Na3Cr(CO3)(PO4) (P21/m) | r2SCAN+U shifted to the HSE06 gap | energy at which direct absorption first reaches 1 per micrometre 4.90 eV | theoretical optical absorption onset relative to Eg 1.07 eV | energy at which direct absorption first reaches 10 per micrometre 6.72 eV | direct absorption coefficient at 589 nm 0.00 per μm | theoretical maximum power conversion efficiency of a 0.5 μm thick solar cell from direct absorption 0.0 %